Zr2N2Te (Immm), biaxially strained by +3% in the (001) plane, cell otherwise fixed by SOGGA11 -> median optical transition energy 3.748 eV, elastic strain energy 27.41 meV per atom, ⟨σ_∥⟩ (tension positive) 7.375 GPa
yavapaiite-type SrGeP2O8 (C2/m), +1.2% biaxial strain parallel to (001) by r2SCAN -> median optical transition energy 12.94 eV, elastic strain energy 2.304 meV per atom, ⟨σ_∥⟩ (tension positive) 2.880 GPa